DFT results

amorphous InGaZnO4 with a low mass density of 5.53 g cm⁻³, O atom (neighbours In at 2.06 Å (which has 5 O), In at 2.08 Å (5 O), In at 2.11 Å (5 O); 2.65 Å from the defect) at interstitial H (charge 0; as H on metal; nearest metals In at 2.1 Å, In at 2.7 Å, In at 2.8 Å, Zn at 3.0 Å and In at 3.4 Å) / LAK on r²SCAN geometries (remark: a learned potential made the glass; this form is never the stable one in HSE06) / isotropic ¹⁷O hyperfine coupling -4.5 MHz / principal ¹⁷O hyperfine value (smallest in size) 0.1 MHz / principal ¹⁷O hyperfine value (middle in size) 0.4 MHz / principal ¹⁷O hyperfine value (largest in size) -13.9 MHz
hydroxylated α-quartz SiO2(0001) (9.7 geminal OH/nm²), Zr atom (in C8H25N4Zr; bonded to 4 N, and to O of the surface) of reacted Zr(NMe2)4 (turned into C8H25N4Zr (with H from the slab, on O)), coverage 0.70 per nm² / PBEsol ΔSCF on r²SCAN+rVV10 geometries (remark: not checked against measurements; other products may be lower; less sure for a transition metal in a compound) / core-level Zr 3d5/2 binding-energy shift (relative to Zr bonded to 4 N in gaseous Zr(NMe2)4) 0.33 eV
gas-phase reaction [Zr(OMe)4]2 → 2 Zr(OMe)4 / ωB97M(2)//PBE0-D3(BJ) (remark: not checked against measurements) / dissociation enthalpy at 298 K 140.2 kJ/mol
aqueous-phase conversion of [VO2(OH)2]⁻ to [VO2(C2H3O2)(OH)]⁻ by C2H4O2 with release of H2O, ligand, in any protonation state: acetate / r²SCAN-D4/SMD//B3LYP-D4 with no outer waters (remark: not checked against measurements, and ωB97M-V/SMD's mean absolute error on binding constants is 8.1 log units) / log10 of the equilibrium constant at 25 °C -0.2
gaseous WF5(NEtMe), name: (ethylmethylamido)pentafluorotungsten / binary-encounter-Bethe (BEB) theory on Hartree-Fock orbitals with an ωB97M-V threshold (remark: not checked against measurements; Hartree-Fock's electronic state may differ from DFT's) / peak total electron-impact ionization cross section 16.6 Å² / electron energy at the peak of the ionization cross section 102 eV
zinc-blende InP in F-43m, Bi on P's site, neutral, 1e20 defects/cm³ / HSE06 (partly with r²SCAN force constants) + T-matrix and Boltzmann transport (remark: the same calculation in r2SCAN missed its lab check) / lattice thermal conductivity at 200 K 32.6 W/(m K) / lattice thermal conductivity at 400 K 19.2 W/(m K) / lattice thermal conductivity at 600 K 13.4 W/(m K)
SiClI2(ads) → SiClI(ads) + I(ads) on Si-terminated IrSi(011) (axes b < a < c) / RPBE//rev-vdW-DF2 / activation barrier from the adsorbed reactant 0.06 eV
wz-Al0.75Sc0.25N with Zr and compensating vacancies on 6.25% and 2.08% of the cation lattice sites, respectively, (0001) film at +1% biaxial strain, one quasi-random Al32Sc12Zr3N48 cell / r²SCAN+rVV10 (remark: not checked against measurements) / static permittivity perpendicular to c (at fixed strain) 9.79 / static permittivity along c (at fixed strain) 15.76